Simulation summary

HfSSe (space group C2/m, no. 12) by optB88-vdW => hole mass (harmonic mean over directions) 0.329 m_e
ordered Ge0.25Si0.75C (space group P3m1, no. 156), same cell size and shape as PbSi3C4 by HSEsol => theoretical smallest direct gap 4.161 eV
SnCl4 (space group P2/c) by HSE03 => theoretical smallest direct gap 3.320 eV
SrTiO3 (space group Pm-3m), on the lattice of SrMnO3 by RPBE => bulk modulus 209 GPa [measured: unstrained SrTiO3 (Pm-3m): bulk modulus 179 GPa]